Computed values

compound & symmetry & case & theory & result \\
\hline
RbNaGe$_{2}$O$_{5}$ & P2$_{1}$/c, no. 14 & - & r²SCANh & mean atomic volume 16 Å³ per atom \\
CaHgCdF$_{6}$ & P-6, no. 174 & (11-20) slab & r²SCAN+rVV10 & γ$_{surf}$ 0.8 J m⁻² \\